Computed values

Al3P2As in Pmm2 by PBEsol → harmonic average of the effective mass of holes over crystal directions 0.413 mₑ
CaMgCl4 in P2/m by GLLB-SC → harmonic average of the effective mass of holes over crystal directions 1.480 mₑ
BN in P63/mmc by r2SCAN (remark: doubtful) → harmonic average of the effective mass of holes over crystal directions 1.245 mₑ
chalcopyrite-type LiPN2, -1% (001) biaxial strain by PBE → harmonic average of the effective mass of holes over crystal directions 1.341 mₑ, strain energy 0.982 meV/atom, average of the two in-plane principal stresses (tension taken as positive) -1.598 GPa
AlBN2 in P3m1, ε_biax = +2% in the (0001) plane, all other strains zero by PBE → harmonic average of the effective mass of holes over crystal directions 0.786 mₑ
GeSi2N4 in P21/m, +2% (001) biaxial strain by GFN1-xTB (tight binding) → harmonic average of the effective mass of holes over crystal directions 2.095 mₑ, strain energy 8.723 meV/atom, average of the two in-plane principal stresses (tension taken as positive) 5.812 GPa
TiMg2SiO6 in R3 by mBJ (remark: doubtful) → harmonic average of the effective mass of holes over crystal directions 2.034 mₑ
SnSi7C8 in R3m, +0.5% (0001) biaxial strain by PBE → harmonic average of the effective mass of holes over crystal directions 0.624 mₑ, strain energy 0.861 meV/atom, average of the two in-plane principal stresses (tension taken as positive) 2.532 GPa
AlBNAs in P-6m2 by LDA → harmonic average of the effective mass of holes over crystal directions 0.155 mₑ
scheelite-type TcAgO4, +3% uniaxial deformation along [001], cell otherwise fixed by r2SCAN+SOC → harmonic average of the effective mass of holes over crystal directions 2.480 mₑ, strain energy 2.284 meV/atom, uniaxial normal stress (compression negative) 1.697 GPa
AlInMgO4 in R3m, uniaxial strain ε = +2% along [1-100] by PBE (remark: doubtful) → harmonic average of the effective mass of holes over crystal directions 2.761 mₑ
InSc2Y2N5 in P1, ordering with P1 symmetry, 63% of pairs unlike by MS2 → harmonic average of the effective mass of holes over crystal directions 0.594 mₑ